Relaxed structures from a DFT study of Al on Ga's site at the As core of the 30° Shockley partial in GaAs (F-43m)

They can include metastable forms and reference structures, such as a clean host or a free molecule. Learned potentials proposed many of the starting structures, and made any amorphous part.

The defect in the dipole's cell (AlAs288Ga287, charge -2), relaxed in r2SCAN:
576
Lattice="21.4436 -19.6645 0.9696 20.3312 19.6645 -0.8532 0 0 16.0337" pbc="T T T"
As 12.496 9.407 -0.359
Ga 28.729 10.258 -0.29
As 17.193 6.13 -0.184
As 24.154 6.129 -0.152
Ga 19.511 6.942 -0.151
Ga 26.46 6.952 -0.206
As 19.491 9.397 -0.163
As 26.433 9.404 -0.21
Ga 14.829 10.216 -0.233
Ga 21.808 10.215 -0.157
As 14.855 12.677 -0.204
Ga 24.129 13.496 -0.151
Ga 17.245 3.674 -0.119
Ga 24.216 3.676 -0.099
As 21.815 12.669 -0.121
Ga 17.187 13.488 -0.13
As 24.166 15.946 -0.075
Ga 15.102 0.399 0.033
Ga 22.023 0.401 0.045
As 17.249 15.943 -0.043
Ga 19.582 16.776 -0.014
As 12.832 -0.427 0.118
Ga 26.859 -2.858 0.236
Ga 12.933 -2.874 0.26
As 29.294 -6.94 0.403
Ga 10.704 -6.162 0.434
As 10.668 -3.737 0.433
As 31.641 -3.586 0.395
Ga 31.622 -6.069 0.496
As 8.396 -6.974 0.593
Ga 6.143 -2.87 0.726
Ga 33.997 -2.807 0.862
As 6.257 -0.415 0.912
Ga 3.994 0.412 0.941
As 41.205 -0.426 1.116
Ga 38.924 0.411 1.17
As 4.238 2.87 1.21
As 34.157 -0.365 1.281
Ga 6.608 3.649 1.293
As 6.649 6.122 1.384
Ga 34.488 3.75 1.506
As 34.528 6.191 1.534
Ga 8.991 6.919 1.559
Ga 11.328 10.251 1.618
As 11.411 2.796 1.705
As 32.188 2.999 1.674
As 13.685 6.123 1.723
Ga 29.909 7.012 1.669
As 29.891 9.451 1.69
As 9.429 -0.555 1.786
Ga 13.717 3.657 1.798
Ga 27.678 3.687 1.849
As 27.623 6.143 1.789
Ga 16.009 6.941 1.805
As 16.001 9.401 1.785
As 22.964 9.393 1.843
Ga 18.325 10.214 1.838
Ga 25.274 10.215 1.804
As 25.269 12.663 1.838
As 18.426 2.856 1.907
As 25.382 2.859 1.909
Ga 20.737 3.669 1.918
As 20.678 6.123 1.861
Ga 22.99 6.941 1.852
As 18.343 12.671 1.876
Ga 20.666 13.492 1.894
As 23.219 -0.42 2.045
As 30.04 -0.407 1.953
Ga 25.518 0.406 2.007
As 20.719 15.947 1.979
Ga 23.043 16.782 1.956
As 16.241 -0.412 2.082
Ga 11.603 0.346 2.107
Ga 18.543 0.404 2.053
As 18.729 -16.789 2.211
Ga 21.046 -15.962 2.182
As 21.043 -3.686 2.186
Ga 16.381 -2.863 2.202
Ga 23.353 -2.872 2.19
As 21.11 -13.505 2.255
Ga 16.5 -12.666 2.311
Ga 23.434 -12.689 2.269
As 16.504 -10.217 2.329
As 23.453 -10.231 2.293
Ga 18.813 -9.404 2.289
Ga 25.78 -9.422 2.338
As 18.79 -6.953 2.268
As 25.77 -6.962 2.308
Ga 14.142 -6.132 2.336
Ga 21.101 -6.139 2.255
As 14.086 -3.684 2.278
As 28.051 -3.68 2.284
Ga 30.37 -2.821 2.32
Ga 11.867 -9.394 2.445
Ga 28.094 -6.138 2.379
Ga 32.165 0.658 2.375
As 30.451 -10.264 2.487
As 11.838 -6.947 2.452
As 32.792 -6.935 2.537
Ga 9.527 -2.85 2.455
Ga 7.241 -6.173 2.621
As 7.258 -3.743 2.69
Ga 35.134 -6.15 2.758
As 35.188 -3.692 2.845
Ga 37.545 -2.891 2.94
Ga 7.56 0.378 2.948
As 2.864 -0.417 2.96
Ga 0.574 0.414 3.031
As 37.78 -0.437 3.154
Ga 35.501 0.366 3.248
As 7.784 2.83 3.319
As 35.616 2.855 3.459
Al 10.153 3.577 3.628
As 10.163 6.067 3.603
Ga 33.377 7.007 3.55
Ga 31.083 3.855 3.688
As 31.05 6.27 3.676
Ga 12.487 6.928 3.7
As 12.495 9.405 3.651
Ga 28.739 10.237 3.719
As 14.922 2.846 3.843
As 28.841 2.866 3.84
As 17.187 6.123 3.825
Ga 26.464 6.956 3.8
As 19.49 9.393 3.845
As 26.434 9.405 3.798
Ga 14.825 10.219 3.777
As 14.847 12.684 3.807
As 21.915 2.853 3.931
Ga 17.241 3.666 3.892
Ga 24.216 3.673 3.907
As 24.159 6.127 3.854
Ga 19.508 6.938 3.858
Ga 21.807 10.213 3.852
As 21.817 12.668 3.888
Ga 17.181 13.49 3.883
Ga 24.133 13.493 3.86
As 24.175 15.948 3.94
As 19.754 -0.417 4.048
Ga 22.049 0.401 4.034
Ga 28.912 0.384 3.977
As 17.236 15.946 3.976
Ga 19.569 16.777 3.997
As 26.628 -0.421 4.054
Ga 15.046 0.395 4.081
As 22.192 -16.786 4.177
Ga 17.579 -15.965 4.232
Ga 24.529 -15.965 4.188
As 17.569 -3.687 4.2
As 24.533 -3.695 4.217
Ga 19.869 -2.869 4.176
As 12.738 -0.434 4.184
As 17.643 -13.506 4.297
As 24.592 -13.505 4.275
Ga 19.955 -12.686 4.266
Ga 26.929 -12.698 4.342
As 19.97 -10.229 4.29
Ga 15.347 -9.402 4.341
Ga 22.287 -9.414 4.292
As 15.322 -6.956 4.321
As 22.269 -6.959 4.268
Ga 17.625 -6.138 4.269
Ga 24.589 -6.149 4.296
Ga 12.925 -2.877 4.293
Ga 26.848 -2.866 4.252
As 13.043 -10.221 4.416
As 26.954 -10.232 4.358
As 29.298 -6.936 4.411
As 31.656 -3.584 4.4
Ga 29.288 -9.413 4.463
Ga 10.677 -6.125 4.478
Ga 31.627 -6.068 4.501
As 10.628 -3.666 4.493
As 8.389 -6.987 4.606
Ga 6.165 -2.899 4.737
Ga 34.035 -2.845 4.854
As 6.346 -0.437 4.918
Ga 32.248 0.654 4.858
Ga 4.055 0.414 4.973
As 41.162 -0.423 5.128
Ga 38.873 0.413 5.202
As 4.244 2.875 5.223
As 34.367 -0.43 5.275
Ga 6.598 3.68 5.298
As 6.645 6.142 5.392
Ga 34.509 3.756 5.478
As 34.535 6.195 5.53
As 32.225 2.979 5.636
Ga 8.99 6.926 5.566
Ga 11.327 10.253 5.627
As 11.38 2.772 5.718
As 13.674 6.106 5.735
Ga 29.904 7.012 5.709
As 29.892 9.446 5.713
Ga 13.715 3.636 5.814
Ga 27.669 3.688 5.826
As 27.618 6.143 5.798
Ga 16.003 6.93 5.813
As 15.995 9.392 5.791
Ga 18.322 10.206 5.846
Ga 25.272 10.206 5.815
As 30.238 -0.349 5.948
As 18.438 2.855 5.912
As 25.375 2.857 5.917
Ga 20.746 3.67 5.925
As 20.682 6.123 5.867
Ga 22.993 6.939 5.858
As 22.962 9.39 5.851
As 18.341 12.663 5.881
As 25.262 12.653 5.853
Ga 20.663 13.487 5.9
As 16.31 -0.425 6.05
Ga 18.594 0.404 6.036
Ga 25.482 0.403 6.042
As 20.713 15.942 5.982
Ga 23.033 16.78 5.963
As 23.195 -0.424 6.064
As 18.718 -16.787 6.223
Ga 21.039 -15.961 6.192
As 21.041 -3.689 6.194
Ga 16.409 -2.876 6.2
Ga 23.35 -2.875 6.199
As 21.106 -13.503 6.264
Ga 16.506 -12.665 6.313
Ga 23.431 -12.685 6.278
As 16.506 -10.217 6.335
As 23.454 -10.227 6.301
Ga 18.815 -9.405 6.296
As 18.79 -6.954 6.275
As 25.777 -6.953 6.317
Ga 14.163 -6.16 6.335
Ga 21.1 -6.141 6.264
As 14.122 -3.713 6.269
As 28.073 -3.66 6.289
Ga 30.398 -2.783 6.319
Ga 11.615 0.357 6.253
Ga 11.881 -9.441 6.433
Ga 25.782 -9.415 6.351
As 11.869 -7.007 6.421
Ga 28.104 -6.124 6.386
As 30.45 -10.26 6.497
As 32.788 -6.933 6.547
Ga 7.236 -6.202 6.638
Ga 9.533 -3.002 6.616
As 7.229 -3.768 6.728
Ga 35.128 -6.148 6.777
As 35.171 -3.688 6.879
As 2.846 -0.418 6.944
Ga 37.522 -2.877 6.958
Ga 0.567 0.417 7.011
Ga 7.343 0.411 7.015
As 37.696 -0.416 7.196
As 9.523 -0.621 7.288
Ga 35.404 0.448 7.33
As 7.756 2.841 7.325
As 35.596 2.906 7.478
Ga 10.153 3.582 7.649
As 10.155 6.071 7.613
Ga 33.377 6.984 7.558
Ga 31.083 3.731 7.674
As 31.07 6.181 7.675
Ga 12.486 6.924 7.711
As 12.492 9.402 7.658
Ga 28.728 10.233 7.731
As 14.948 2.846 7.849
As 28.811 2.886 7.839
As 17.195 6.13 7.832
Ga 26.459 6.943 7.811
As 26.43 9.393 7.808
Ga 14.826 10.212 7.784
As 14.851 12.674 7.812
Ga 28.994 0.442 7.912
As 21.917 2.852 7.942
Ga 17.258 3.676 7.896
Ga 24.218 3.674 7.917
As 24.153 6.125 7.864
Ga 19.514 6.941 7.865
As 19.489 9.395 7.854
Ga 21.806 10.211 7.861
As 21.808 12.664 7.898
Ga 17.183 13.486 7.886
Ga 24.121 13.484 7.873
As 26.695 -0.41 8.032
As 17.241 15.941 7.972
As 24.143 15.935 7.952
Ga 19.571 16.775 8.001
As 12.964 -0.464 8.142
As 19.747 -0.419 8.066
Ga 15.209 0.402 8.056
Ga 22.038 0.399 8.054
As 22.19 -16.785 8.184
Ga 17.578 -15.957 8.247
Ga 24.525 -15.962 8.202
As 17.574 -3.693 8.212
As 24.54 -3.687 8.224
Ga 19.873 -2.87 8.186
As 17.639 -13.499 8.308
As 24.589 -13.503 8.282
Ga 19.953 -12.683 8.276
As 19.97 -10.226 8.299
Ga 22.287 -9.411 8.302
As 15.324 -6.969 8.334
As 22.272 -6.955 8.277
Ga 17.627 -6.144 8.279
Ga 24.593 -6.144 8.304
Ga 12.988 -2.926 8.289
Ga 26.858 -2.858 8.253
Ga 26.927 -12.702 8.361
As 13.04 -10.24 8.427
As 26.953 -10.235 8.371
Ga 15.345 -9.416 8.351
As 29.293 -6.937 8.421
As 31.64 -3.584 8.412
Ga 29.285 -9.414 8.475
Ga 10.737 -6.302 8.471
Ga 31.621 -6.067 8.513
As 10.757 -3.897 8.485
As 8.397 -7.002 8.617
Ga 6.114 -2.895 8.759
Ga 33.997 -2.805 8.878
As 6.156 -0.431 8.956
Ga 3.913 0.427 9.006
As 41.186 -0.425 9.118
Ga 38.91 0.414 9.177
As 4.224 2.876 9.24
As 34.158 -0.362 9.295
Ga 6.598 3.656 9.335
As 6.642 6.124 9.41
Ga 34.488 3.75 9.523
As 34.527 6.191 9.552
Ga 8.986 6.918 9.585
Ga 11.326 10.25 9.636
As 11.428 2.793 9.713
As 32.187 2.998 9.691
As 13.689 6.123 9.74
Ga 29.909 7 9.687
As 29.896 9.435 9.709
As 9.584 -0.635 9.848
Ga 13.741 3.661 9.817
As 27.622 6.136 9.807
Ga 16.014 6.941 9.822
As 15.999 9.399 9.802
Ga 25.275 10.212 9.822
As 18.44 2.857 9.922
As 25.381 2.857 9.927
Ga 20.747 3.673 9.933
Ga 27.677 3.682 9.866
As 20.683 6.126 9.877
Ga 22.994 6.942 9.869
As 22.965 9.393 9.86
Ga 18.324 10.212 9.856
As 18.336 12.668 9.892
As 25.271 12.659 9.857
Ga 20.657 13.487 9.912
As 30.038 -0.407 9.971
Ga 25.517 0.404 10.026
As 20.699 15.941 9.995
Ga 23.016 16.776 9.981
As 16.326 -0.422 10.09
As 23.219 -0.42 10.065
Ga 11.782 0.37 10.098
Ga 18.604 0.407 10.065
As 18.723 -16.787 10.229
Ga 21.04 -15.958 10.201
As 21.045 -3.686 10.205
Ga 16.422 -2.875 10.214
Ga 23.355 -2.872 10.208
As 21.106 -13.502 10.273
Ga 16.5 -12.668 10.328
Ga 23.429 -12.687 10.289
As 16.504 -10.219 10.349
As 23.45 -10.229 10.311
Ga 18.813 -9.406 10.307
As 18.791 -6.954 10.287
As 25.768 -6.961 10.328
Ga 14.17 -6.167 10.348
Ga 21.102 -6.139 10.273
As 14.139 -3.718 10.295
As 28.049 -3.679 10.302
Ga 30.369 -2.82 10.338
Ga 25.778 -9.421 10.363
Ga 28.092 -6.137 10.398
Ga 9.585 -3.029 10.447
Ga 32.165 0.658 10.393
As 30.449 -10.265 10.506
Ga 11.891 -9.466 10.461
As 11.889 -7.041 10.469
As 32.79 -6.935 10.553
Ga 7.246 -6.183 10.643
As 7.259 -3.745 10.712
Ga 35.132 -6.151 10.775
As 35.185 -3.692 10.861
Ga 7.491 0.347 10.923
Ga 37.541 -2.89 10.957
As 2.779 -0.424 10.986
Ga 0.514 0.419 11.046
As 37.777 -0.436 11.169
Ga 35.499 0.367 11.264
As 7.812 2.792 11.325
As 35.612 2.857 11.479
As 10.166 6.061 11.616
Ga 33.38 6.998 11.579
Ga 10.187 3.566 11.658
Ga 31.082 3.853 11.707
As 31.05 6.267 11.697
Ga 12.49 6.926 11.718
As 12.494 9.404 11.666
Ga 28.738 10.235 11.734
As 17.195 6.129 11.841
Ga 26.464 6.954 11.817
As 26.435 9.402 11.815
Ga 14.825 10.219 11.794
As 14.844 12.683 11.823
As 14.942 2.851 11.859
As 28.84 2.865 11.859
Ga 17.254 3.674 11.906
Ga 24.217 3.674 11.925
As 24.159 6.127 11.871
Ga 19.513 6.941 11.874
As 19.491 9.396 11.861
Ga 21.808 10.214 11.869
As 21.815 12.667 11.903
Ga 17.177 13.489 11.901
Ga 24.129 13.493 11.876
As 24.168 15.942 11.948
Ga 28.91 0.384 11.996
As 21.916 2.854 11.95
As 17.23 15.944 11.994
Ga 19.56 16.776 12.018
As 12.864 -0.438 12.149
As 19.762 -0.415 12.083
As 26.626 -0.421 12.074
Ga 15.133 0.4 12.059
Ga 22.055 0.402 12.06
As 22.18 -16.784 12.198
Ga 24.52 -15.961 12.221
As 17.577 -3.688 12.23
As 24.53 -3.693 12.238
Ga 19.876 -2.868 12.199
Ga 17.575 -15.963 12.252
As 17.639 -13.504 12.317
As 24.587 -13.502 12.295
Ga 19.952 -12.684 12.286
As 19.966 -10.227 12.31
Ga 22.284 -9.413 12.311
As 22.266 -6.957 12.289
Ga 17.629 -6.138 12.292
Ga 24.587 -6.147 12.316
Ga 12.957 -2.895 12.279
Ga 26.847 -2.866 12.271
Ga 26.929 -12.71 12.376
As 26.954 -10.24 12.38
Ga 15.349 -9.406 12.365
As 15.328 -6.96 12.353
As 29.297 -6.938 12.428
As 31.655 -3.584 12.417
As 13.049 -10.234 12.456
Ga 29.286 -9.415 12.484
Ga 10.718 -6.204 12.46
Ga 31.626 -6.069 12.519
As 10.698 -3.777 12.467
As 8.402 -6.991 12.621
Ga 6.145 -2.867 12.753
Ga 34.035 -2.845 12.873
As 6.266 -0.419 12.925
Ga 32.25 0.653 12.877
Ga 3.998 0.407 12.966
As 41.142 -0.424 13.156
Ga 38.859 0.413 13.225
As 4.243 2.863 13.238
As 34.371 -0.431 13.294
Ga 6.625 3.614 13.336
As 6.655 6.098 13.41
Ga 34.509 3.756 13.503
As 34.535 6.196 13.562
Ga 8.992 6.911 13.586
Ga 11.326 10.25 13.644
As 9.439 -0.58 13.707
As 11.42 2.781 13.73
As 32.225 2.978 13.655
As 13.687 6.121 13.748
Ga 29.904 7.018 13.727
As 29.892 9.452 13.732
Ga 13.724 3.655 13.827
Ga 27.669 3.69 13.845
As 27.618 6.145 13.816
Ga 16.011 6.941 13.829
As 16.001 9.399 13.808
Ga 25.276 10.216 13.83
As 18.436 2.858 13.932
As 25.374 2.859 13.936
Ga 20.744 3.672 13.943
As 20.683 6.126 13.885
Ga 22.994 6.942 13.875
As 22.966 9.394 13.868
Ga 18.326 10.211 13.863
As 18.343 12.666 13.898
As 25.273 12.664 13.863
Ga 20.664 13.489 13.917
As 30.239 -0.35 13.965
As 20.716 15.943 13.997
Ga 23.036 16.78 13.976
As 16.293 -0.415 14.087
As 23.192 -0.422 14.092
Ga 11.609 0.327 14.127
Ga 18.581 0.407 14.066
Ga 25.48 0.405 14.064
As 18.713 -16.788 14.241
Ga 21.033 -15.96 14.213
As 21.038 -3.686 14.22
Ga 16.399 -2.867 14.221
Ga 23.348 -2.873 14.221
As 21.104 -13.502 14.283
Ga 16.505 -12.663 14.336
Ga 23.428 -12.684 14.298
As 23.453 -10.225 14.319
Ga 18.813 -9.402 14.319
As 18.787 -6.951 14.302
As 25.777 -6.954 14.334
Ga 21.098 -6.139 14.286
As 14.11 -3.694 14.296
As 28.073 -3.661 14.306
Ga 30.398 -2.784 14.336
As 16.504 -10.214 14.363
Ga 25.782 -9.416 14.369
Ga 14.156 -6.142 14.355
Ga 28.104 -6.124 14.404
As 30.451 -10.27 14.511
Ga 11.879 -9.425 14.467
As 11.865 -6.99 14.462
Ga 9.543 -2.863 14.472
As 32.787 -6.935 14.564
Ga 7.245 -6.165 14.646
As 7.259 -3.734 14.719
Ga 35.127 -6.149 14.795
As 35.171 -3.689 14.897
Ga 37.523 -2.879 14.978
As 2.835 -0.421 14.959
Ga 7.609 0.32 15.012
Ga 0.563 0.417 15.033
As 37.698 -0.418 15.225
Ga 35.406 0.445 15.353
As 7.809 2.793 15.358
As 35.598 2.903 15.498
As 10.168 6.07 15.626
Ga 33.373 7.001 15.585
Ga 10.173 3.578 15.658
Ga 31.083 3.736 15.692
As 31.07 6.187 15.694
Ga 12.49 6.93 15.725
Ga 28.996 0.444 15.929
As 14.934 2.852 15.867
As 28.812 2.889 15.856
As 26.698 -0.409 16.049
As 21.913 2.854 15.961
As 19.725 -0.415 16.098
As 22.192 -16.786 16.198
Ga 24.531 -15.964 16.213
As 17.556 -3.682 16.239
As 24.541 -3.686 16.242
Ga 19.858 -2.867 16.209
Ga 17.578 -15.959 16.266
As 17.64 -13.501 16.327
As 24.593 -13.505 16.297
Ga 19.953 -12.683 16.296
As 19.971 -10.227 16.318
Ga 22.288 -9.411 16.319
As 22.273 -6.955 16.295
Ga 17.615 -6.134 16.302
Ga 24.593 -6.143 16.321
Ga 26.935 -12.713 16.368
As 26.956 -10.242 16.382
Ga 15.338 -9.4 16.374
As 15.31 -6.95 16.361
As 13.031 -10.217 16.464
Ga 29.287 -9.418 16.488
